{"formula": "isolated system of one neutral lithium atom and one neutral silicon atom", "case": "spin-polarized (unrestricted), lowest state found", "xc": "scalar-relativistic ωB97M-V", "remark": "unlike r2SCAN's", "N↑ − N↓ at 1.4 Å separation": 1}
{"formula": "isolated system of one neutral beryllium atom and one neutral bismuth atom", "case": "spin-polarized (unrestricted), lowest state found", "xc": "scalar-relativistic Hartree-Fock", "remark": "unlike r2SCAN's", "N↑ − N↓ at 1.8 Å separation": 3, "N↑ − N↓ at 2 Å separation": 3}
{"formula": "isolated system of one neutral krypton atom and one neutral indium atom", "case": "spin-polarized (unrestricted), lowest state found", "xc": "scalar-relativistic r²SCAN", "N↑ − N↓ at 0.7 Å separation": 3, "N↑ − N↓ at 0.8 Å separation": 1, "N↑ − N↓ at 0.9 Å separation": 1, "N↑ − N↓ at 1 Å separation": 1, "N↑ − N↓ at 1.1 Å separation": 1, "N↑ − N↓ at 1.2 Å separation": 1}
{"formula": "isolated system of one neutral calcium atom and one neutral barium atom", "case": "spin-polarized (unrestricted), lowest state found", "xc": "scalar-relativistic r²SCAN", "N↑ − N↓ at 0.25 Å separation": 2, "N↑ − N↓ at 0.4 Å separation": 2, "N↑ − N↓ at 0.7 Å separation": 2, "N↑ − N↓ at 0.8 Å separation": 2, "N↑ − N↓ at 0.9 Å separation": 2, "N↑ − N↓ at 1 Å separation": 4}
{"formula": "isolated system of one neutral xenon atom and one neutral gold atom", "case": "spin-polarized (unrestricted), lowest state found", "xc": "scalar-relativistic r²SCAN", "remark": "spin-contaminated, so the true ground state's may differ", "N↑ − N↓ at 0.9 Å separation": 1}
{"formula": "isolated system of one neutral fluorine atom and one neutral zirconium atom", "case": "spin-polarized (unrestricted), lowest state found", "xc": "scalar-relativistic r²SCAN", "N↑ − N↓ at 0.15 Å separation": 1, "N↑ − N↓ at 0.2 Å separation": 1, "N↑ − N↓ at 0.25 Å separation": 1, "N↑ − N↓ at 0.3 Å separation": 1, "N↑ − N↓ at 0.35 Å separation": 1, "N↑ − N↓ at 0.4 Å separation": 1}
{"formula": "isolated system of one neutral indium atom and one neutral mercury atom", "case": "spin-polarized (unrestricted), lowest state found", "xc": "scalar-relativistic PBE0", "remark": "unlike r2SCAN's", "N↑ − N↓ at 0.6 Å separation": 3}
{"formula": "an isolated pair of neutral Mg and Re atoms", "case": "lowest electronic state found, spin-unrestricted", "xc": "scalar-relativistic ωB97M-V", "remark": "unlike r2SCAN's", "N↑ − N↓ at 2 Å separation": 5}
{"formula": "isolated system of one neutral scandium atom and one neutral iodine atom", "case": "spin-polarized (unrestricted), lowest state found", "xc": "scalar-relativistic r²SCAN", "N↑ − N↓ at 0.9 Å separation": 0.00, "N↑ − N↓ at 1 Å separation": 0.00, "N↑ − N↓ at 1.1 Å separation": 4, "N↑ − N↓ at 1.2 Å separation": 4, "N↑ − N↓ at 1.3 Å separation": 2, "N↑ − N↓ at 1.4 Å separation": 2}
{"formula": "isolated system of one neutral lithium atom and one neutral cobalt atom", "case": "spin-polarized (unrestricted), lowest state found", "xc": "scalar-relativistic r²SCAN", "N↑ − N↓ at 1.3 Å separation": 2, "N↑ − N↓ at 1.4 Å separation": 2, "N↑ − N↓ at 1.5 Å separation": 2, "N↑ − N↓ at 1.6 Å separation": 2, "N↑ − N↓ at 1.8 Å separation": 2, "N↑ − N↓ at 2 Å separation": 2}
{"formula": "an isolated pair of neutral Nb and Pd atoms", "case": "lowest electronic state found, spin-unrestricted", "xc": "scalar-relativistic ωB97M-V", "remark": "unlike r2SCAN's", "N↑ − N↓ at 0.5 Å separation": 3, "N↑ − N↓ at 0.6 Å separation": 3}
{"formula": "isolated system of one neutral cobalt atom and one neutral hafnium atom", "case": "spin-polarized (unrestricted), lowest state found", "xc": "scalar-relativistic r²SCAN", "remark": "spin-contaminated, so the true ground state's may differ", "N↑ − N↓ at 0.8 Å separation": 1, "N↑ − N↓ at 2 Å separation": 1}